crystal; symmetry; system; theory; remark; average volume per atom [Å3/atom]
Hf3Ta3Si4; Amm2; -; r2SCAN; -; 16.7
Co2Sn3; No. 164; -; PBEsol; -; 17.3
Sc2S3; No. 70; at 1 GPa; PBEsol; -; 20.2
NbGeO4; Cmmm; +1% biaxial strain in the (001) plane; r2SCAN; -; 10.7
CrFe4Rh; F-43m; +0.75% biaxial strain in the (001) plane; LDA; doubtful; 11.1
Pd5Au; No. 123; -; PET-OMAD-S (machine-learned potential); -; 14.9
CaCu4In; No. 216; +1% biaxial strain in the (110) plane; PET-OMat-S (machine-learned potential); -; 16.1
Sr2GaTe4; No. 11; -; PBEsol; -; 32.3